crystal	system	theory	remark	Arrhenius activation energy of the surface reaction starting from the adsorbed state at 250 °C [eV]	log₁₀ of the Arrhenius prefactor for the surface reaction starting from the adsorbed state, in s⁻¹, at 250 °C	common logarithm of the forward reaction rate coefficient (per second, from the adsorbed state) at 250 °C	base-10 logarithm of the reverse rate coefficient in s⁻¹ at 250 °C	Arrhenius-form activation energy for release of the gaseous product from the surface at 250 °C [eV]	log10 of the pre-exponential factor for product desorption in s⁻¹ at 250 °C
methylated amorphous SiO2 (a model of SiOCH), with 2.8 Si-CH3 and 1.4 OH per nm²	reaction C3H9Si* + H2 → C3H10Si + H* at a full inhibitor layer of (dimethylamino)trimethylsilane (bound by SiMe3(NMe2) + H* → SiC3H9* + C2H7N; 0.7 per nm²), 1.45 nm² cell, gas at 10 Pa	transition-state theory on r2SCAN+rVV10	this method missed its lab check on layers' densities and losses; one patch of a glass that a learned potential made; the slab may have a lower form	2.55	8.9	-15.7	-2.9	0.35	15.7